Computed values

* Zr₈N₃O₂ in No. 12: SevenNet-l3i5 (machine-learned potential) formation energy -1.6 eV/atom
* LuCuO2 in R-3m: r2SCAN formation energy -2.6 eV/atom
* Zr₃Pd₁₂In intermetallic in No. 123, Au_{Pd} (site 3 of 5), 1-in-24 replacement: r2SCAN density of states within about 0.4 eV of the Fermi level 0.116 states/eV per atom
* niobium platinum silicide NbPtSi in No. 62, (010) slab, slab thickness = 5.7 Å: HISS work function 4.6 eV
* CsIBrF in I4/mmm: PBEsol volume 35 Å³/atom
* Sr2CuNi3P4 in P-4m2, neutral P vacancy (site 1 of 3), 30-atom cell: r2SCAN mean outward shift of the defect site's first shell of neighbours 0.120 Å, largest shift of a host atom 0.126 Å
* CuAgSn₂Zn₂Mn₂Se₈ in No. 5: PBEsol density of states within about 0.4 eV of the Fermi level 0.226 states/eV per atom, spin polarisation near the Fermi level -5.29 %, largest spin moment on one atom 3.980 μB, energy of mixing from CuSnZnMnSe4 and AgSnZnMnSe4 in the I-4 structure 1.313 meV/atom
* Sc₄Pt₂CuZn intermetallic in No. 166: MACE-MPA-0 (machine-learned potential) formation energy -0.8 eV/atom